DFT results

1. cubic NdTe (Fm-3m): PBE total magnetic moment per atom 1.87 μB/atom
2. hexagonal Gd2O3 (P-3m1), +2% biaxial strain in the (0001) plane, other dimensions held: HSE06 total magnetic moment per atom 2.80 μB/atom
3. tetragonal CrNbO4 (I-4m2), +3% biaxial strain in the (001) plane: PBEsol total magnetic moment per atom 0.50 μB/atom
4. fcc Ni: PBEsol total magnetic moment per atom 0.62 μB/atom [measured: saturation moment per atom = 0.6 μB (fcc)]